Simulation summary

beta-ZnB4O7 (gap: G0W0, wavelength: 193, thickness: 500) was studied in r²SCAN, where its theoretical E_P at the smallest direct gap equals 0.00 eV.
Within r²SCAN+rVV10, LiF (gap: HSE06, wavelength: 589, thickness: 500) is found to have a theoretical E_P at the smallest direct gap of 9.08 eV.
Hf4Cd3Mg5O16 [C2] (gap: HSE06, wavelength: 589, thickness: 500) was studied in r²SCAN+rVV10, where its theoretical E_P at the smallest direct gap equals 6.26 eV.
SiC [Pnma] (gap: HSE06, wavelength: 589, thickness: 500) was studied in r²SCAN, where its theoretical E_P at the smallest direct gap equals 0.00 eV.
Within r²SCAN+rVV10, Ga5O6N [C2/m] (gap: G0W0, wavelength: 589, thickness: 500) is found to have a theoretical E_P at the smallest direct gap of 1.36 eV.
Within r²SCAN, B2SeS [R3m] (gap: HSE06, wavelength: 589, thickness: 500) is found to have a theoretical E_P at the smallest direct gap of 1.63 eV.
In2LiK5NHS5 [P1] (gap: HSE06, wavelength: 589, thickness: 500) was studied in r²SCAN+rVV10, where its theoretical E_P at the smallest direct gap equals 0.58 eV.
LiNaO [P4/nmm] (gap: HSE06, wavelength: 589, thickness: 500) was studied in r²SCAN, where its theoretical E_P at the smallest direct gap equals 3.58 eV.
Within r²SCAN, KTl3Cr2V2Cl10F2 [P1] (gap: HSE06, wavelength: 589, thickness: 500) is found to have a theoretical E_P at the smallest direct gap of 0.00 eV.
Within r²SCAN, Ti16Ge8O47Te [P1] (gap: HSE06, wavelength: 589, thickness: 500) is found to have a theoretical E_P at the smallest direct gap of 0.00 eV.
orthorhombic CaGe2O5 (gap: HSE06, wavelength: 589, thickness: 500) was studied in r²SCAN, where its theoretical E_P at the smallest direct gap equals 0.00 eV.
Within r²SCAN, Ca7Ta16TeO48 [I-42m] (gap: HSE06, wavelength: 589, thickness: 500) is found to have a theoretical E_P at the smallest direct gap of 0.00 eV.
Within r²SCAN, Ga32As8P23N [P-42m] (gap: HSE06, wavelength: 589, thickness: 500) is found to have a theoretical E_P at the smallest direct gap of 2.77 eV.
Within r²SCAN, TlGa9O10H10F20 [P-1] (gap: G0W0, wavelength: 589, thickness: 500) is found to have a theoretical E_P at the smallest direct gap of 0.47 eV.
Within r²SCAN, AlMg2CaSrLiN4 [P2/m] (gap: HSE06, wavelength: 589, thickness: 500) is found to have a theoretical E_P at the smallest direct gap of 0.16 eV.
Within r²SCAN, SnO5S [Pnma] (gap: HSE06, wavelength: 589, thickness: 500) is found to have a theoretical E_P at the smallest direct gap of 0.00 eV.
Ba3Si4Se [Pnma] (gap: HSE06, wavelength: 589, thickness: 500) was studied in r²SCAN, where its theoretical E_P at the smallest direct gap equals 0.10 eV.
Within r²SCAN, Li8Ca5MgSi4N12 [P2/m] (gap: HSE06, wavelength: 589, thickness: 500) is found to have a theoretical E_P at the smallest direct gap of 0.00 eV.
Within r²SCAN, NdZnAsO [P4/nmm] (gap: HSE06, wavelength: 589, thickness: 500) (remark: 4f levels left out) is found to have a theoretical E_P at the smallest direct gap of 0.00 eV.
Within r²SCAN+U, Ni19FeO20 [C2/c] (gap: HSE06, wavelength: 589, thickness: 500) is found to have a theoretical E_P at the smallest direct gap of 0.00 eV.